When tetragonal Y₂Pt₄AgGe₃ (yttrium platinum silver germanide) (space group P4̄m2) is calculated with r2SCAN meta-GGA, the average Bader charge of Y is 1.86 e, the average Bader charge of Pt is -1.08 e, the average Bader charge of Ag is -0.08 e and the average Bader charge of Ge is 0.23 e.
We ran r2SCAN meta-GGA on monoclinic YbBeH₄ (ytterbium beryllium hydride) (space group C2/c) and found that its average Bader charge of Yb is 1.57 e, its average Bader charge of Be is 1.62 e and its average Bader charge of H is -0.80 e.
When monoclinic TlNi₃O₆ (thallium nickel oxide) (space group C2/m) is calculated with r2SCAN+U, the average Bader charge of Tl is 1.63 e, the average Bader charge of Ni is 1.45 e and the average Bader charge of O is -1.00 e.
When CaNiIr2Al4 (space group R-3m) is calculated with r2SCAN meta-GGA, the average Bader charge of Ca is 1.38 e, the average Bader charge of Ni is -0.96 e, the average Bader charge of Ir is -3.73 e and the average Bader charge of Al is 1.76 e.
We ran r2SCAN meta-GGA on Mg2SnSiN4 (space group I-42m) and found that its average Bader charge of Mg is 1.69 e, its average Bader charge of Sn is 1.95 e, its average Bader charge of Si is 3.13 e and its average Bader charge of N is -2.12 e.
We ran r2SCAN+rVV10 on K2PuSnTe4 (space group P2/m) and found that its average Bader charge of K is 0.79 e, its average Bader charge of Pu is 1.60 e, its average Bader charge of Sn is 0.83 e and its average Bader charge of Te is -1.00 e.
We ran r2SCAN+rVV10 on La4B4Br5 (space group C2/m) and found that its average Bader charge of La is 1.70 e, its average Bader charge of B is -0.75 e and its average Bader charge of Br is -0.76 e.
We ran r2SCAN meta-GGA on tetragonal SrPtCuGe₂ (strontium platinum copper germanide) (space group I4̄m2) and found that its average Bader charge of Sr is 1.40 e, its average Bader charge of Pt is -1.03 e, its average Bader charge of Cu is -0.03 e and its average Bader charge of Ge is -0.17 e.
We ran r2SCAN meta-GGA on orthorhombic Mn₃GeC (space group Cmcm) and found that its average Bader charge of Mn is 0.74 e, its average Bader charge of Ge is -0.73 e and its average Bader charge of C is -1.49 e.
We ran r2SCAN+rVV10 on monoclinic BiCl (bismuth chloride) (space group C2/m) and found that its average Bader charge of Bi is 0.63 e and its average Bader charge of Cl is -0.63 e.
When triclinic C₈H₁₀CuN₆S₂ (space group P1̄) is calculated with r2SCAN+rVV10, the average Bader charge of Cu is 1.17 e, the average Bader charge of C is 0.46 e, the average Bader charge of N is -1.19 e, the average Bader charge of H is 0.19 e and the average Bader charge of S is 0.19 e.
We ran r2SCAN meta-GGA on Ag3Zn3Al (space group P63/m) and found that its average Bader charge of Ag is -0.46 e, its average Bader charge of Zn is 0.12 e and its average Bader charge of Al is 1.00 e.